Simulation summary

* WFe4Zn (F-43m), Mn substituting for Fe, 1 in 16: r2SCAN meta-GGA average DOS within approximately ±0.4 eV of the Fermi level 0.593 states/eV per atom, spin polarization around the Fermi energy 18.09 %, total spin magnetic moment of the cell 29.97 μB, highest spin magnetic moment among all atomic sites 2.302 μB
* Cu-Al-Ag compound Cu₁₂AlAg₃ (#71): DFT (PBEsol) (remark: doubtful: it relaxed to a cell whose proportions differ from the given one's by over 8%) average DOS within approximately ±0.4 eV of the Fermi level 0.301 states/eV per atom, energy of mixing ΔE_mix (reference states: Cu₃Al and Cu₃Ag, both in space group Immm) -1.535 meV/atom
* Ba-Mg-Au-Zn compound BaMg₂AuZn (#107), neutral barium monovacancy (V_Ba), 25-atom supercell: vdW-DF-cx average DOS within approximately ±0.4 eV of the Fermi level 0.628 states/eV per atom
* Ba2SnBiO6 (Fm-3m), neutral Sn-on-Bi antisite, 40-atom cell: AM05 average DOS within approximately ±0.4 eV of the Fermi level 0.091 states/eV per atom